Calculated properties

## a-In–Ga–Zn–O with cation ratio In:Ga:Zn = 3:1:1, O atom (bonded to 2 In, 1 Ga and 1 Zn; 2.58 Å from the defect) at interstitial H (charge -1; as H on metal; nearest metals Zn at 1.6 Å, In at 1.9 Å, In at 2.3 Å, Zn at 3.0 Å and Zn at 3.5 Å)
LAK on r2SCAN geometries results
remark: such values missed their lab check; a learned potential made the glass; usually not the lowest form at this charge
¹⁷O quadrupole coupling C_Q (eQV_zz/h): -2.04 MHz

## V_O near the interface of amorphous Al2O3 deposited on monolayer MoS2, at a depth of 4.8 Å in amorphous Al2O3 from interface 2, 3-fold coordinated by Al
HSE06+D3(BJ) results
remark: one site in one model
net spin magnetic moment in charge state 0: 0.00 μB
shortest Al···Al separation across the vacancy, charge state 0: 2.73 angstrom

## monoclinic ZrO2, lanthanum atom occupying a zirconium lattice site neighboring a hafnium atom occupying a zirconium lattice site, charge -1, atom: O with 2 Zr at 2.13 to 2.20 Å, 1 Hf at 2.14 Å and 1 La at 2.33 Å, 2.1 Å from the defect
r2SCAN ΔSCF results
remark: such values missed their lab check
O 1s core-level shift relative to the same site in the perfect crystal: -0.25 eV
O 1s BE shift referenced to the mean over O sites in the pristine host: -0.03 eV
initial-state contribution to the O 1s core-level shift relative to the same site in the perfect crystal: -0.34 eV
final-state contribution to the O 1s core-level shift relative to the same site in the perfect crystal: 0.09 eV

## gas-phase reaction Ru(C2H5)Cp(CO)2 + Si(NH2)(OSiH3)3 → Ru(NH2)Cp(CO)2 + Si(OSiH3)3(CH2CH3), second reactant: a molecular model of an amino group on oxide; surface modeled: silicon oxynitride
ωB97M-V//ωB97X-D3(BJ) results
remark: not checked against measurements; part of the path wasn't followed, so the barrier may be higher
activation enthalpy ΔH‡ at 298 K for the singlet pathway from isolated reactants: 227.7 kJ/mol

## wurtzite ZnO (P63mc), zinc-site vacancy neighboring a lithium atom occupying a zinc lattice site, charge -1, spin 1, about C1 symmetry, nucleus: Zn with 4 O at 1.90 to 2.02 Å, 3.92 Å from the atom with the most spin
HSE06 results
CQ(⁶⁷Zn): 21.1 MHz
quadrupole asymmetry parameter: 0.85
Voronoi atomic spin population ρ: 0.005 electrons
spin-up minus spin-down s occupation in the atom's PAW sphere: -0.004 electrons
l = 1 component of the spin population in the atom's PAW sphere: -0.006 electrons
Nd↑ − Nd↓ in the atom's PAW sphere: 0.015 electrons

## gas-phase reaction Co(tmeda)Cl2 + Cl → Co(CH3N(CH3)CH2CHN(CH3)CH3)Cl2 + HCl, tmeda: tetramethylethylenediamine
ωB97M-V//ωB97X-D3(BJ) results
remark: this method missed its lab check on transition metals' reaction enthalpies; spin-contaminated
ΔH of reaction at 298 K: -35.1 kJ/mol
ΔGr at 1 bar and 100 °C: -49.8 kJ/mol
ΔGr at 1 bar and 200 °C: -53.5 kJ/mol
ΔGr at 1 bar and 300 °C: -57.2 kJ/mol
ΔGr at 1 bar and 400 °C: -60.8 kJ/mol

## InAs (F-43m) with Tl on 1.56% of the In sites (2.8×10²⁰ cm⁻³), periodic array of neutral dopants, at the undoped r2SCAN+rVV10 lattice, no spin-orbit coupling
TASK on r2SCAN geometries results
remark: not checked against measurements
v_doped/v_undoped (conduction band velocity, supercell folding corrected, at the filling level for one electron per dopant): 0.98
retained spectral weight (unfolded conduction band, at the level for 1 electron/dopant): 96 %
proportion of conduction-band wavefunction weight on Tl sites at EF assuming one electron per dopant: 8.4 %
percentage contribution of the replaced atom to the undoped conduction band, at the level it would fill to if each dopant gave one electron: 0.9 %

## La in place of Hf in the a-HfO2 stack between TiN(001) electrodes, distance to the outermost electrode plane 2.5 Å, interface 1, neighbours: 1 N, 5 O, sheet density 8.6×10¹³ cm⁻²
PBEsol results
remark: one site in one model; includes a wider rearrangement of the stack; not checked against measurements
defect formation energy at the Fermi energy of the electrode relative to double-hcp lanthanum and hcp hafnium: -0.43 eV